DFT results

formula  system  theory  remark  Eb per interface [meV/Å^2]  electrostatic potential jump from the vacuum below to the vacuum above [mV]  2D electric polarization along the upward surface normal [pC/m]
5-layer stack of BN in Ab Bc Ab Ba Cb stacking  bottom-up stacking notation, uppercase anions  r²SCAN+rVV10  not checked against measurements  21.48  -125.3  -1.109